Calculated properties

Task: estimate the PBEsol at r2SCAN's lattice result for a substitutional magnesium impurity at the gallium site paired with a substitutional boron impurity at the gallium site in wurtzite GaN [P6₃mc] (C1-symmetric defect with net charge -1).
Answer: bond length B-N (the shortest at the defect) 1.596 Å